Calculations on ZrWN in Imma with BEEF-vdW yield a formation enthalpy of -0.59 eV/atom. With PET-MAD-S 1.6 (machine-learned potential), we obtain for InTi5 in P4/mmm a formation enthalpy of -0.05 eV/atom. Calculations on W4Ni3 in P6/mmm with SCAN (remark: doubtful: it includes the strain energy of another functional's geometry) yield a formation enthalpy of 0.11 eV/atom. Calculations on Rb2GeF2Cl4 in I4/mmm with r2SCAN+D3(BJ)-ATM yield a formation enthalpy of -2.11 eV/atom. With hybrid DFT (HSE06), we obtain for AlMg2NO2 in Cmc2_1 a formation enthalpy of -2.30 eV/atom. With AM05, we obtain for L10 IrTa a formation enthalpy of -0.59 eV/atom. With DFT (LDA), we obtain for AsRhS in Pca2_1 (remark: doubtful: it includes the strain energy of another functional's geometry) a formation enthalpy of -0.76 eV/atom. Calculations on Ti2NbGe6 in C222 with hybrid DFT (HSE06) yield a formation enthalpy of -0.43 eV/atom.